{"compound": "HfSnO4", "space_group": "P2/c, #13", "system": "partner: Ag(111)", "method": "r2SCAN+rVV10", "interfacial adhesion work W_adh with Ag(111) at the r²SCAN+rVV10 level [J/m^2]": 1.05, "r2SCAN+rVV10 wetting ratio with Ag(111)": 0.45, "γ_int with Ag(111) (r²SCAN+rVV10) [J/m^2]": 2.05}
{"compound": "CaC2", "space_group": "I4/mmm, #139", "system": "partner: Ag(111), face: (0 0 1)", "method": "r2SCAN+rVV10", "interfacial adhesion work W_adh with Ag(111) at the r²SCAN+rVV10 level [J/m^2]": 1.11, "r2SCAN+rVV10 wetting ratio with Ag(111)": 0.47, "γ_int with Ag(111) (r²SCAN+rVV10) [J/m^2]": 0.83}
{"compound": "La3GaO6", "space_group": "Cmc21", "method": "r2SCAN+rVV10", "interfacial adhesion work W_adh with Ag(111) at the r²SCAN+rVV10 level [J/m^2]": 0.71, "γ_int with Ag(111) (r²SCAN+rVV10) [J/m^2]": 1.52, "r2SCAN+rVV10 wetting ratio with Ag(111)": 0.30}